{"formula": "beta-dichromium nitride", "case": "(10-10) facet, 12.3 Å thick layer", "xc": "LDA", "theoretical band gap [eV]": 0.00, "measured": "bulk Cr2N (P-31m): band gap = 0 eV (metallic, no gap)"}
{"formula": "CuGdO2", "case": "(11-20) thin film, ~7 Å thick, indexed on the ordered crystal's axes", "xc": "HISS", "theoretical band gap [eV]": 3.78}
{"formula": "LaNiGe2", "sg": "Cmcm", "case": "(001) surface, 8.4 Å film", "xc": "r2SCAN+rVV10", "theoretical band gap [eV]": 0.00}
{"formula": "Ni8Rh4W3Nb", "sg": "#139", "xc": "HSE06", "theoretical band gap [eV]": 0.00}
{"formula": "Y5RuAg4", "case": "(101) film, about 10 Å thick (on the ordered crystal's own axes), with Cu for the outermost Ag", "xc": "PBEsol", "theoretical band gap [eV]": 0.00}
{"formula": "AlYSi", "case": "(110) thin film, ~7 Å thick, indexed on the ordered crystal's axes", "xc": "HSE06", "theoretical band gap [eV]": 0.00}
{"formula": "ordered Zr0.5Ti0.5N", "sg": "#164", "case": "(10-10) facet, 6.3 Å thick layer", "xc": "HSE06", "theoretical band gap [eV]": 0.00}
{"formula": "LaCoGeN", "sg": "P4/nmm", "case": "(100) surface, 3.8 Å film", "xc": "PBEsol+DMFT", "theoretical band gap [eV]": 0.00}